Calculated properties

At the B2GP-PLYP-D3(BJ)//ωB97X-D3(BJ) level, the gas-phase dissociative ionization e⁻ + CH2BrI → CHBrI + H⁺ + 2 e⁻ (remark: this method's mean absolute error is over its lab check's limit) shows a 0 K thermochemical threshold energy of 17.61 eV. According to r2SCAN-D4//ωB97X-D3(BJ), the MoOCl + I⁻ channel of DEA to gaseous MoOClI (remark: not checked against measurements) has a 0 K thermochemical threshold energy of 0.12 eV.